Calculated properties

Task: estimate the DFT-PBE result for Mg3N (space group P63/mmc).
Answer: total magnetic moment per atom 0.00 μB/atom

Q: What does hybrid DFT (HSE06) give for SnPbKH (space group P3m1)?
A: The computed lowest direct bandgap is 0.49 eV.